P$\bar{1}$ In$_4$Sn$_3$O$_{12}$ (01$\bar{1}$) on top of Fm$\bar{3}$m HfO$_2$ (111) / r2SCAN+rVV10 / ideal work of separation: 2.34 J m-2 / shortest interatomic distance across the interface: 2.04 angstrom / potential step due to the interface dipole: -0.196 eV
Cmcm TiSi$_2$ (010) on top of Imm2 Cu$_2$SnTe$_3$ (010) / r2SCAN+rVV10 / ideal work of separation: 1.45 J m-2 / shortest interatomic distance across the interface: 2.29 angstrom / CPD: -0.943 eV